Calculated properties

Within DFT-r2SCAN, Sc₂Zn₃Al₃ [No. 38] is found to have a real dielectric function ε1(633 nm) of -4.4 and an imaginary part of the dielectric function at 633 nm of 23.
Within r2SCAN+U, Ac₂CoScO₆ [No. 12] is found to have a mean Bader effective charge QB of Co of 1.52 e, a mean Bader effective charge QB of Sc of 2.03 e, a mean Bader effective charge QB of Ac of 2.27 e and a mean Bader effective charge QB of O of -1.35 e.
Within DFT-r2SCAN, YZrS [No. 129] is found to have a relative change in magnetic moment per unit volumetric strain, (dM/M)/(dV/V) of 3.09 and a bulk modulus B of 87.4 GPa.
Li₄AgCu₃F₁₂ [No. 204] was studied in r2SCAN+U, where its Ag 4d partial density of states at the Fermi level per eV per Ag atom equals 2.39, its Cu 3d partial density of states at the Fermi level per eV per Cu atom equals 0.67 and its F 2p partial density of states at the Fermi level per eV per F atom equals 0.43.
Lu₄Ni₁₃C₄ [No. 65] was studied in DFT-r2SCAN, where its ωp equals 2.11 eV, its rms Fermi velocity ⟨v_F²⟩^(1/2) equals 2.11 ×10⁵ m/s, its ρ·λ equals 25.6 ×10⁻¹⁶ Ω m², its lowest Drude plasma frequency equals 1.91 eV, its maximum plasma energy ħω_p equals 2.29 eV and its resistivity–mean free path product along the best axis equals 24.1 ×10⁻¹⁶ Ω m².
Within DFT-r2SCAN, Sc3P [Pnma] is found to have a hyperbolic bandwidth of 0.00 eV and an interband ε2 averaged over 800–2500 nm of 32.
Within r2SCAN+rVV10, Rb2YUS4 [P2/m] is found to have a principal EFG component Vzz at the Y site of 2.21 ×10²¹ V/m² and an EFG asymmetry parameter η at the Y site of 0.05.
NaMg₂AlS₄ [No. 121] was studied in DFT-HSE06, where its computed bandgap energy equals 4.47 eV.
Within DFT-r2SCAN, TaVRh2 [P4/mmm] is found to have a V/N of 14.7 Å³/atom.
Within DFT-r2SCAN, KSr₂TcO₅ [No. 71] is found to have a ΔEf of -2.36 eV per atom.
Within r2SCAN+rVV10, HgSH [No. 14] is found to have an energy offset between the first and second valence bands of 0.85 eV.
Within r2SCAN+rVV10, AsTe₂ [No. 4] is found to have an electron band mass of 0.32 m_0.
KB₃N₂H₁₂ [No. 63] was studied in DFT-r2SCAN, where its electron effective mass along the a axis equals 0.51 m_0, its electron m* (∥ b) equals 1.1 m_0 and its electron effective mass along c equals 1.1 m_0.
GaAl₁₄Si [No. 38] was studied in DFT-r2SCAN, where its mean Bader effective charge QB of Ga equals -0.71 e, its mean Bader effective charge QB of Al equals 0.15 e and its mean Bader effective charge QB of Si equals -1.40 e.
Ta₅Ru₆Zn [No. 65] was studied in DFT-r2SCAN, where its ωp equals 3.71 eV, its rms Fermi velocity ⟨v_F²⟩^(1/2) equals 3.14 ×10⁵ m/s, its ρ·λ equals 12.3 ×10⁻¹⁶ Ω m², its lowest Drude plasma frequency equals 3.25 eV, its maximum plasma energy ħω_p equals 4.32 eV and its resistivity–mean free path product along the best axis equals 8.86 ×10⁻¹⁶ Ω m².
SrAg6Zn6 [Immm] was studied in DFT-r2SCAN, where its mean Bader effective charge QB of Sr equals 1.38 e, its mean Bader effective charge QB of Ag equals -0.28 e and its mean Bader effective charge QB of Zn equals 0.05 e.
La₂Ni₃PdGa₄ [No. 115] was studied in DFT-r2SCAN, where its optical absorption per unit volume of a small spherical particle in water between 400 and 700 nm equals 21 μm²/μm³ and its optical absorption per unit volume of a small spherical particle in water between 700 and 1350 nm equals 5.8 μm²/μm³.
Within DFT-r2SCAN, Ba₂Mn₂As₂O [No. 12] is found to have an average spin moment per Mn atom including induced moments of 5 μB.
Within DFT-r2SCAN, Ni₃Rh₂Cu [No. 70] is found to have a density of electronic states at εF of 0.88 per eV per atom.
Within r2SCAN+rVV10 shifted to the HSE06 gap, C₁₂H₃₀N₂O₁₄ [No. 2] is found to have a refractive index n at 36° from [100] (λ = 589 nm) of 1.50, a principal index of refraction at λ = 589 nm with vibration direction 18° from c of 1.59 and a refractive index at 589 nm for light polarized at 44° to b of 1.63.
Within r2SCAN+rVV10, C₂₄H₂₄Cl₆Cu₂N₄O₈ [No. 2] is found to have a computed bandgap energy of 1.43 eV.
Within DFT-r2SCAN, FeTeSe [No. 31] is found to have a net spin moment of 0.00 μ_B/atom.
Within r2SCAN shifted to the HSE06 gap, Cs₂LiPuF₆ [No. 225] is found to have a direct absorption edge (α = 10 μm⁻¹) of 6.62 eV, an α_dir(589 nm) of 0.00 per μm and a photovoltaic efficiency limit of a 0.5 μm film from direct optical transitions of 0.0 %.
SrMg₂Cu₂Sn₂ [No. 166] was studied in DFT-r2SCAN, where its principal EFG component Vzz at the Sn site equals 2.07 ×10²¹ V/m² and its EFG asymmetry parameter η at the Sn site equals 0.00.
Within DFT-r2SCAN, SrAg₃Au₂ [No. 191] is found to have a minimum Ag–Au interatomic distance of 2.83 angstrom and a minimum Sr–Au interatomic distance of 3.27 angstrom.
Within DFT-HSE06, Cr₂MoF₈ [No. 12] is found to have a computed energy gap for one spin direction of 4.63 eV.
Nb₂O₅ [No. 2] was studied in DFT-r2SCAN, where its electron occupation of the 4d subshell per niobium atom equals 2.5, its Nb 4d-band center vs. VBM (occupied states) equals -3.66 eV, its electron occupation of the 2p subshell per oxygen atom equals 4.8 and its O 2p-band center vs. VBM (occupied states) equals -2.36 eV.
K3Bi3TiS8 [R-3m] was studied in r2SCAN+rVV10, where its principal EFG component Vzz at the K site equals -2.02 ×10²¹ V/m², its EFG asymmetry parameter η at the K site equals 0.12, its modulus of the potassium nuclear quadrupole coupling e²Qq/h equals 2.95 MHz, its position of the highest-frequency peak in the potassium NQR spectrum equals 1.48 MHz, its principal EFG component Vzz at the Bi site equals -3.65 ×10²¹ V/m² and its EFG asymmetry parameter η at the Bi site equals 0.88.
CuV(PO4)2 [P21/m] was studied in DFT-r2SCAN, where its ΔEf equals -2.15 eV per atom.
Rb2LiFeF6 [Fm-3m] was studied in r2SCAN+SOC, where its magnetocrystalline anisotropy constant equals -0.040 MJ/m³ and its E_MAE equals -0.034 meV per magnetic atom.
Cr3S4 [Fd-3m] was studied in DFT-r2SCAN, where its R(450 nm) equals 21 %, its R(550 nm) equals 29 %, its R(633 nm) equals 33 % and its R(650 nm) equals 35 %.
Lu₅In₃ [No. 193] was studied in DFT-r2SCAN, where its principal EFG component Vzz at the In site equals 15.3 ×10²¹ V/m², its EFG asymmetry parameter η at the In site equals 0.35, its modulus of the indium nuclear quadrupole coupling e²Qq/h equals 285 MHz and its position of the highest-frequency peak in the indium NQR spectrum equals 47.0 MHz.